{"compound": "scission of a ring bond in cyclo[CCCH(O)CHCHCH]*, yielding CHCHCHCCCHO*, on Mo(110)", "method": "rev-vdW-DF2", "remark": "this method missed its lab check", "transition-state energy relative to the adsorbed reactant [eV]": 0.86}
{"compound": "CH₃CHNCH₃* → CH₃CNCH₃* + H* on Ru(101̄1)", "method": "optB88-vdW//rev-vdW-DF2", "remark": "the same calculation in rev-vdW-DF2 missed its lab check", "transition-state energy relative to the adsorbed reactant [eV]": 0.06, "transition-state level on the energy profile, with the gas-phase reactant as zero [eV]": -2.09}
{"compound": "the reaction SiCl2* → SiCl* + Cl* on Rh(111) precovered with 15.9 Si per nm²", "system": "1.01 nm² cell", "method": "rev-vdW-DF2", "remark": "this method missed its lab check on clean surfaces' barriers", "transition-state energy relative to the adsorbed reactant [eV]": 0.39, "transition-state energy relative to the separately adsorbed products [eV]": 0.20, "transition-state level on the energy profile, with the gas-phase reactant as zero [eV]": -1.38, "difference in gas-referenced transition-state energy between the covered and clean surfaces (covered − clean) [eV]": 1.92}
{"compound": "reaction Ir(MeCp)(chd)* → Ir(cyclo[C(CH2)CHCHCHCH])(chd)* + H* on Ir(111) precovered with 7.4 O per nm²", "system": "1.61 nm² cell, chd: 1,3-cyclohexadiene", "method": "rev-vdW-DF2", "remark": "this method missed its lab check on clean surfaces' barriers; an adsorbed state may be short-lived; the barrier may be too high, as the path starts above the reactants' lowest state", "transition-state energy relative to the adsorbed reactant [eV]": 1.14}